Computed values

formula	system	method	remark	initial-state O 1s core-level binding energy shift relative to the O average in the defect-free film [eV]	initial-state chemical shift of the O 1s XPS binding energy from the same atom's defect-free value [eV]
a-InGaZnO (In:Ga:Zn = 10:1:1)	O atom (bonded to 2 In and 1 Ga; 3.66 Å from the defect) at an O vacancy holding one H (charge -1; as H on metal; the missing O was bonded to 4 In; nearest metals In at 2.0 Å, In at 2.5 Å, In at 2.5 Å, Ga at 2.7 Å and In at 3.2 Å)	r2SCAN	not checked against measurements; a learned potential made the glass; it may ionize in a larger cell; metals trap two of the electrons, and in HSE06 such forms are almost never as stable as charge +1; includes a lasting rearrangement of the glass; without the cell's charged background, about 0.2 eV higher per unit of positive charge; with the core hole its sign may differ	-0.03	0.03
amorphous GaZnO_x (Ga/Zn = 1/1)	O atom (bonded to 1 Ga and 2 Zn; 3.12 Å from the defect) at interstitial H (charge +1; as a hydroxyl; nearest metals Zn at 2.4 Å, Zn at 2.4 Å, Zn at 2.4 Å, Zn at 2.7 Å and Ga at 2.7 Å)	r2SCAN	not checked against measurements; a learned potential made the glass; without the cell's charged background, about 0.2 eV higher per unit of positive charge; with the core hole its sign may differ	-0.12	-0.11
a-InGaZnO (In:Ga:Zn = 5:1:6)	O atom (of a hydroxyl; neighbours Zn at 2.02 Å (which has 4 O), Zn at 2.04 Å (5 O), In at 2.42 Å (5 O); H at 0.981 Å; 0.98 Å from the defect) at interstitial H (charge -1; as a hydroxyl; nearest metals Zn at 2.3 Å, Zn at 2.6 Å, In at 2.7 Å, In at 2.9 Å and In at 2.9 Å)	r2SCAN	not checked against measurements; a learned potential made the glass; it may ionize in a larger cell; metals trap two of the electrons, and in HSE06 such forms are almost never as stable as charge +1; includes a lasting rearrangement of the glass; without the cell's charged background, about 0.2 eV higher per unit of positive charge; with the core hole its sign may differ	0.40	1.05
amorphous In-Zn oxide (In:Zn = 2:1)	O atom (bonded to 3 In and 1 Zn; 3.64 Å from the defect) at an O vacancy holding two H (charge 0; as two H on metals; the missing O was bonded to 4 In; nearest metals In at 2.1 Å, In at 2.3 Å, In at 2.4 Å, In at 2.8 Å and Zn at 3.7 Å)	r2SCAN	not checked against measurements; a learned potential made the glass; with the core hole its sign may differ	0.17	-0.05